Computed values

| Compound | Symmetry | Theory | Occupation n_3p per P atom | Occupied P 3p band center relative to the valence band maximum [eV] | Occupation n_2p per O atom | Occupied O 2p band center relative to the valence band maximum [eV] | Occupation n_3p per S atom | Occupied S 3p band center relative to the valence band maximum [eV] |
|---|---|---|---|---|---|---|---|---|
| P4O6S | P2_1/c, monoclinic | r2SCAN+rVV10 | 1.6 | -4.74 | 4.6 | -4.89 | 4.5 | -1.58 |